Simulation summary

| compound | space group | theory | remark | result |
|---|---|---|---|---|
| K<sub>2</sub>(IO<sub>3</sub>)(NO<sub>3</sub>) | R3, rhombohedral | DFT-r2SCAN | without LO-TO splitting | highest phonon wavenumber at q = 0 (without LO–TO splitting) 1374 cm^-1 |
| Bi<sub>2</sub>AsS<sub>2</sub> | C2/m, monoclinic | DFT-r2SCAN | - | CBM effective mass 0.24 m0 |
| Li<sub>2</sub>YInO<sub>4</sub> | I-4m2, tetragonal | DD-r2SCANH with spin-orbit coupling | - | energy by which the lowest direct gap exceeds the band gap with the DD-r2SCANH functional 0.62 eV |
| Mg<sub>4</sub>Pt<sub>5</sub>ZnGe<sub>5</sub> | I-4m2, tetragonal | r2SCAN, from the optical spectrum | - | ħω_p (Drude) 6.49 eV |